Calculated properties

calcium titanium platinum silicide (Ca₂TiPt₃Si₄) in P4̄m2, neutral silicon vacancy (site 2 of 3), supercell size: 40 atoms, reference: pure elements; SevenNet-0 (machine-learned potential); formation energy 0.9 eV
Ga2Al2BAs5 in R3m, neutral B-on-Ga antisite (site 1 of 2), 40-atom cell, from the pure elements; r2SCAN+D3(BJ) (remark: doubtful: it includes the strain energy of another functional's geometry); formation energy 1.7 eV
CoNi2AgAl4 in P4/mmm, neutral Ni-on-Ag antisite, 32-atom cell, from the pure elements; SevenNet-0 (machine-learned potential); formation energy -1.0 eV
indium gallium aluminum antimonide (InGaAl₄Sb₆) in Pm, neutral gallium-on-antimony antisite defect (site 4 of 6), supercell size: 48 atoms, reference: pure elements; PBEsol (remark: doubtful); formation energy 1.8 eV
molybdenum vanadium selenide (MoV₃Se₈) in Pm, neutral boron interstitial defect, supercell size: 24 atoms, reference: pure elements; MACE-MPA-0 (machine-learned potential) (remark: doubtful: it includes the strain energy of another functional's geometry); formation energy 1.3 eV
Pb₂SnSe₂Te in P3̄m1, neutral selenium vacancy, supercell size: 24 atoms, reference: pure elements; HSE06 (remark: doubtful: it includes the strain energy of another functional's geometry); formation energy 2.3 eV
ordered GeSe₀.₄Te₀.₆ in Cm, neutral germanium vacancy (site 4 of 5), supercell size: 30 atoms, reference: pure elements; HSE06 (remark: doubtful: it includes the strain energy of another functional's geometry); formation energy 0.7 eV
ordered Ga₀.₂₅Al₀.₇₅As in R3m, neutral gallium-on-aluminum antisite defect (site 1 of 3), -2% biaxial strain in the (0001) plane (cubic {111}), 32-atom supercell, referenced to the pure elements; PET-OMat-S (machine-learned potential); formation energy 0.3 eV
CdZn₃S₃Se in Pmm2, neutral sulfur vacancy (site 2 of 3), supercell size: 32 atoms, reference: pure elements; PBEsol; formation energy 2.8 eV
Hf-Nb-V compound Hf₃NbV₈ in Cm, neutral hydrogen interstitial defect, supercell size: 36 atoms, reference: pure elements; LDA (remark: doubtful: it includes the strain energy of another functional's geometry); formation energy -1.3 eV
CaF₂ (calcium fluoride) in Pnma, neutral fluorine interstitial, 48-atom supercell, Ca-rich conditions; r²SCAN; formation energy 7.6 eV
In4Al3As4Sb3 in Imm2, neutral In vacancy (site 3 of 4), 28-atom cell, from the pure elements; SevenNet-l3i5 (machine-learned potential); formation energy 2.0 eV